Computed values

Formula  Space group  System  Method  Remark  Result
HgBiS2  P3m1  -  PET-OMAD-S (machine-learned potential)  -  stiffness matrix element C11 35.74 GPa; stiffness matrix element C12 27.05 GPa; stiffness matrix element C13 49.43 GPa; stiffness matrix element C33 133.9 GPa; stiffness matrix element C44 -5.05 GPa
Ag2 Sn1 Zn1  Fm$\bar{3}$m  -  PET-MAD-S 1.6 (machine-learned potential)  doubtful: the cell is unstable against strain in DFT  stiffness matrix element C11 54.97 GPa; stiffness matrix element C12 75.99 GPa; stiffness matrix element C44 -0.78 GPa
C2 Si1 Zr1  R3m  -  DFT (r2SCAN)  doubtful: the cell is unstable against strain in DFT  stiffness matrix element C11 285.6 GPa; stiffness matrix element C12 87.55 GPa; stiffness matrix element C13 95.05 GPa; stiffness matrix element C33 370.0 GPa; stiffness matrix element C44 -8.61 GPa
bismuth tetrathiophosphate (BiPS$_{4}$)  I$\bar{4}$  on the lattice of InPS4  DFT (PBEsol)  -  stiffness matrix element C11 57.90 GPa; stiffness matrix element C12 40.94 GPa; stiffness matrix element C13 39.25 GPa; stiffness matrix element C33 32.41 GPa; stiffness matrix element C44 -53.83 GPa
Cd2ZnTe3  I-4m2  -  PW91  -  stiffness matrix element C11 58.09 GPa; stiffness matrix element C12 17.70 GPa
TiGe  F-43m  -  DFT (r2SCAN)  doubtful: the cell is unstable against strain in DFT  stiffness matrix element C11 58.18 GPa; stiffness matrix element C12 70.66 GPa; stiffness matrix element C44 -3.22 GPa
N8 Si5 Zr1  I$\bar{4}$  -  PET-MAD-S 1.6 (machine-learned potential)  -  stiffness matrix element C11 264.3 GPa; stiffness matrix element C12 299.2 GPa; stiffness matrix element C13 189.8 GPa; stiffness matrix element C33 273.0 GPa; stiffness matrix element C44 127.3 GPa
Be1 P2 Sc2 Te1  P$\bar{6}$m2  -  DFT (PBE)  doubtful: the cell is unstable against strain in DFT  stiffness matrix element C11 84.12 GPa; stiffness matrix element C12 39.57 GPa; stiffness matrix element C13 45.44 GPa; stiffness matrix element C33 127.5 GPa; stiffness matrix element C44 -9.69 GPa
fcc chromium metal  -  -  DFT (PBE)  doubtful: the cell is unstable against strain in DFT  stiffness matrix element C11 28.17 GPa; stiffness matrix element C12 347.1 GPa; stiffness matrix element C44 -81.40 GPa
lead titanium oxide (PbTiO$_{3}$)  R3m  -  DFT (PBEsol)  doubtful: the cell is unstable against strain in DFT  stiffness matrix element C11 259.5 GPa; stiffness matrix element C12 97.03 GPa; stiffness matrix element C13 59.61 GPa; stiffness matrix element C33 199.9 GPa; stiffness matrix element C44 -43.31 GPa
cadmium metal (Cd)  Fm$\bar{3}$m  -  PET-OMat-S (machine-learned potential)  -  stiffness matrix element C11 57.54 GPa; stiffness matrix element C12 28.76 GPa; stiffness matrix element C44 -3.43 GPa
Al1 Ir1 Ni1 Rh1  R3m  -  SevenNet-l3i5 (machine-learned potential)  -  stiffness matrix element C11 292.1 GPa; stiffness matrix element C12 268.8 GPa; stiffness matrix element C13 137.9 GPa; stiffness matrix element C33 368.3 GPa; stiffness matrix element C44 -3.36 GPa